DFT results

the gas-phase dissociation GeCl2(NH2)2 → GeCl(NH2)2 + Cl | r2SCAN-D4//ωB97X-D3(BJ) (remark: not checked against measurements) | bond strength (BDE, 0 K) 4.01 eV
gas-phase NbH5 fragmenting into NbH4 and atomic hydrogen | ωB97M-V//ωB97X-D3(BJ) (remark: not checked against measurements) | bond strength (BDE, 0 K) 2.32 eV
gas-phase dissociation Te(OEt)2 → Te(OEt) + OEt | B2GP-PLYP-D3(BJ)//ωB97X-D3(BJ) (remark: not checked against measurements; a structure keeps a stray imaginary mode) | bond strength (BDE, 0 K) 2.38 eV
reaction CHF2CN(g) → CHF2(g) + CN(g), parent molecule: difluoroacetonitrile | CCSD(T)//ωB97X-D3(BJ) (remark: not checked against measurements) | bond strength (BDE, 0 K) 4.78 eV
the gas-phase dissociation SbCl3(NH3) → SbCl2(NH3) + Cl | ωB97M-V//ωB97X-D3(BJ) (remark: not checked against measurements) | bond strength (BDE, 0 K) 3.44 eV
the gas-phase dissociation SbH2(SMe) → SbH2 + SMe | PBE0-D3(BJ)//ωB97X-D3(BJ) (remark: not checked against measurements) | bond strength (BDE, 0 K) 2.35 eV
gas-phase dissociation HfCl3(acac) → HfCl2(acac) + Cl, acac: acetylacetonato | PBE0-D3(BJ)//ωB97X-D3(BJ) (remark: not checked against measurements) | bond strength (BDE, 0 K) 4.21 eV
gas-phase dissociation Te(iPr)Cl → TeCl + iPr | ωB97M-V//ωB97X-D3(BJ) (remark: not checked against measurements) | bond strength (BDE, 0 K) 2.08 eV
gas-phase dissociation BH3(thf) → BH2(thf) + H, thf: tetrahydrofuran | r2SCAN-D4//ωB97X-D3(BJ) (remark: not checked against measurements) | bond strength (BDE, 0 K) 4.10 eV
gas-phase BH(CO) fragmenting into B(CO) and atomic hydrogen | B2GP-PLYP-D3(BJ)//ωB97X-D3(BJ) (remark: not checked against measurements) | bond strength (BDE, 0 K) 4.40 eV
the gas-phase dissociation LaCl → La + Cl | B2GP-PLYP-D3(BJ)//ωB97X-D3(BJ) (remark: not checked against measurements; includes a large, rough spin-orbit shift; a ground state's spin is unsure; spin-contaminated; an atom's spin-orbit lowering may be too small) | bond strength (BDE, 0 K) 5.17 eV
gas-phase WO2H fragmenting into WO2 and atomic hydrogen | ωB97M-V//ωB97X-D3(BJ) (remark: not checked against measurements; spin-contaminated) | bond strength (BDE, 0 K) 3.32 eV